Q: What does DFT-PBEsol give for Mg3Zn2O5 [Immm]?
A: The enthalpy of formation is -2.25 eV per atom.

Q: What does DFT (LDA) give for TaCrN2 [P-3m1] (remark: doubtful: it includes the strain energy of another functional's geometry)?
A: The enthalpy of formation is -1.00 eV per atom.

Task: estimate the DFT-PBE result for BaSrTi2O6 [Pmm2].
Answer: enthalpy of formation -3.15 eV per atom

Task: estimate the RPBE result for CsRbPb2I6 [P4/mmm] (remark: doubtful: it includes the strain energy of another functional's geometry).
Answer: enthalpy of formation -1.01 eV per atom

Task: estimate the PBE+U result for Mn2OF5 [Pc].
Answer: enthalpy of formation -2.44 eV per atom

Q: What does PET-OMAD-S (machine-learned potential) give for In10GaSn [C2]?
A: The enthalpy of formation is 0.03 eV per atom.

Task: estimate the PET-OMat-S (machine-learned potential) result for BaPb7Zn4S12 [Pm].
Answer: enthalpy of formation -0.71 eV per atom

Q: What does DFT-PBEsol give for ScNbCo2Sn2 [R3m]?
A: The enthalpy of formation is -0.33 eV per atom.

Q: What does DFT-PBEsol give for TiSiC2 [P6_3mc]?
A: The enthalpy of formation is -0.11 eV per atom.

Task: estimate the DFT-PBEsol result for Pb5Si2C3 [Cm].
Answer: enthalpy of formation 0.83 eV per atom

Q: What does MACE-MPA-0 (machine-learned potential) give for HfTiSi2 [Cmmm]?
A: The enthalpy of formation is -0.48 eV per atom.

Q: What does MACE-MPA-0 (machine-learned potential) give for Ni4Cu3In7 [P3m1]?
A: The enthalpy of formation is 0.22 eV per atom.